(111̄) monoclinic CuSn₂Sb₃ surface [Cc] by the study of adsorption in HSE06+D4 (starting from r2SCAN's structures) (remark: on one of two sides that nearly tie; at this coverage) -> E_ads(N) from HSE06+D4 1.56 eV
Ba2Zn3Ge5 [P-4m2], (001) surface by the study of adsorption in HSE06+D4 (starting from r2SCAN's structures) -> E_ads(N) from HSE06+D4 -0.09 eV